First-principles data

Compound & Symmetry & System & Method & Result \\
\hline
Fe$_{5}$CoGa$_{6}$ & Cmmm & - & DFT (r2SCAN) & density 8.20 g cm⁻³; formation energy with respect to competing phases 59 meV/atom; cohesive energy per atom 3.84 eV atom⁻¹; density of states at the Fermi level 0.32 per eV per atom \\
K7AgCa8Bi8Cl48 & P-3 & - & HSEsol & magnetic moment 0.00 μB per atom \\
ordered Mg$_{0.5}$Cd$_{0.5}$S & P$\bar{4}$m2 & P$_{S}$ center & the study of a defect (r2SCAN, against HSE06's band edges) & defect formation energy at mid-gap under the most favorable growth conditions 1.68 eV \\
Mg$_{3}$MoO$_{6}$ & R$\bar{3}$ & - & DFT (r2SCAN) & density 4.07 g cm⁻³; formation energy with respect to competing phases 61 meV/atom; cohesive energy per atom 5.40 eV atom⁻¹ \\
Ta$_{5}$N$_{6}$ & P6$_{3}$/mcm & - & DFT (r2SCAN) & density 13.06 g cm⁻³; formation energy with respect to competing phases 220 meV/atom; cohesive energy per atom 7.34 eV atom⁻¹; density of states at the Fermi level 0.49 per eV per atom \\
(110) L10 TiAl surface & - & - & DFT-PBEsol & surface energy per unit area 1.83 J m-2 \\
(10$\bar{2}$) SrAl$_{2}$O$_{4}$ surface & P2$_{1}$ & - & r2SCAN+rVV10 & surface energy per unit area 1.58 J m-2 \\
(213) Co$_{5}$SiB$_{2}$ surface & I4/mcm & - & DFT (r2SCAN) & surface energy per unit area 2.37 J m-2 \\
MnFePd$_{5}$Cd & P4/mmm & - & DFT (r2SCAN) & rigidity modulus 59 GPa; elastic modulus 158 GPa \\
CsBiMgSe$_{3}$ & P2$_{1}$/m & - & r2SCAN+rVV10 & ΔH$_{f}$ -1.09 eV atom⁻¹ \\
Ti$_{5}$Al$_{2}$C$_{3}$ MAX phase & - & dilute B solute & DFT (r2SCAN) & heat of solution of boron on the carbon sublattice -0.45 eV; E$_{sol}$(B_C) at the solubility limit 1.10 eV; B_C defect relaxation volume ΔV$_{rel}$ 3.0 Å^3 \\
Ca2ZnS3 & Cc & (010) surface & band alignment (HSE06, as a correction to r2SCAN+rVV10) & minimum band offset relative to GaAs (HSE06) 0.76 eV; hole barrier height Φ$_{h}$ from GaAs (HSE06, most stable facet) 0.76 eV; HSE06 conduction band offset relative to GaAs for the most stable surface 1.35 eV \\